We ran TPSS on Ru2PAs (space group Pmc21, No. 26) (+4.5% shear strain between [010] and [001]) and found that its density of states within about 0.2 eV of the Fermi energy is 0.537 states/eV per atom. We ran PBE+SOC on ZrCd3 (space group I4/mmm, No. 139) and found that its density of states within about 0.2 eV of the Fermi energy is 0.480 states/eV per atom. We ran LDA (VWN) on tantalum diselenide (space group P63/mmc, No. 194) (on the lattice of TaS2) and found that its density of states within about 0.2 eV of the Fermi energy is 0.648 states/eV per atom. We ran r2SCAN on BiSi3 (space group Im-3m, No. 229) and found that its density of states within about 0.2 eV of the Fermi energy is 0.526 states/eV per atom. We ran PBE on gamma-TiCu and found that its density of states within about 0.2 eV of the Fermi energy is 0.625 states/eV per atom and its average Fermi velocity is 3.757 10⁵ m/s. We ran LDA (VWN) on AuCuSn2 (space group P-3m1, No. 164) (-3% uniaxial strain along [0001]) and found that its density of states within about 0.2 eV of the Fermi energy is 0.319 states/eV per atom and its average Fermi velocity is 11.44 10⁵ m/s. We ran PBE+SOC on Pb2ZrNbO6 (space group P4/mmm, No. 123) (at 10 GPa) and found that its density of states within about 0.2 eV of the Fermi energy is 0.368 states/eV per atom. We ran PBE+D3(BJ) on WReSe4 (space group P-6m2, No. 187) (at 1 GPa) and found that its density of states within about 0.2 eV of the Fermi energy is 0.545 states/eV per atom and its maximum site-projected spin moment is 0.000 μ_B.